r²SCAN run on Zr4SnS8 [R-3m, No. 166] finished: density of states at the Fermi energy = 0.40 per eV per atom
r²SCAN run on Ba4Zn3Si [Pmm2, No. 25] finished: density of states at the Fermi energy = 0.69 per eV per atom
r²SCAN run on CuAgSn [Immm, No. 71] finished: density of states at the Fermi energy = 0.36 per eV per atom
r²SCAN run on Ca3Ni3Zn [Cmcm, No. 63] finished: density of states at the Fermi energy = 0.51 per eV per atom
r2SCAN+rVV10 run on Y7Te2 [Pnma] finished: density of states at the Fermi energy = 0.56 per eV per atom
r²SCAN run on MgZrPt [Pnma] finished: density of states at the Fermi energy = 0.54 per eV per atom
r²SCAN run on RuRh7Pt4 [P-3m1, No. 164] finished: density of states at the Fermi energy = 1.37 per eV per atom
r²SCAN run on Cu2AuZn [P4/mmm, No. 123] finished: density of states at the Fermi energy = 0.28 per eV per atom
r²SCAN run on TiCuSi [P-62m, No. 189] finished: density of states at the Fermi energy = 0.26 per eV per atom
r²SCAN run on EuNpN3 [Imma, No. 74] finished: density of states at the Fermi energy = 1.16 per eV per atom
r²SCAN run on Nb6RhC4 [Cmcm, No. 63] finished: density of states at the Fermi energy = 0.40 per eV per atom
r²SCAN run on Rh5Pt6Zn [Immm] finished: density of states at the Fermi energy = 1.22 per eV per atom
r²SCAN run on Ta3V [Cmcm] finished: density of states at the Fermi energy = 1.02 per eV per atom
r²SCAN run on MnPd5Au2 [Pbam] finished: density of states at the Fermi energy = 0.54 per eV per atom
r²SCAN run on Tl6RuO6 [R-3, No. 148] finished: density of states at the Fermi energy = 0.18 per eV per atom
r²SCAN run on Rh2ZnSn2 [P4/mbm, No. 127] finished: density of states at the Fermi energy = 0.26 per eV per atom
r²SCAN run on EuCd2P2 [P-3m1, No. 164] finished: density of states at the Fermi energy = 0.020 per eV per atom
r²SCAN run on LaMgZn10 [Pmmm, No. 47] finished: density of states at the Fermi energy = 0.26 per eV per atom
r²SCAN run on TiRhIrPt [Pmmm] finished: density of states at the Fermi energy = 0.43 per eV per atom
r²SCAN run on V5FeRu4 [P4/mmm, No. 123] finished: density of states at the Fermi energy = 1.08 per eV per atom
r²SCAN run on Y3Zn3Si2 [Cmcm, No. 63] finished: density of states at the Fermi energy = 0.44 per eV per atom
r²SCAN run on Ti13Nb3 [Amm2, No. 38] finished: density of states at the Fermi energy = 1.20 per eV per atom
r²SCAN run on VPd5 [Cmmm, No. 65] finished: density of states at the Fermi energy = 1.03 per eV per atom
r²SCAN run on Mg5Rh4Au [P4/mmm, No. 123] finished: density of states at the Fermi energy = 0.38 per eV per atom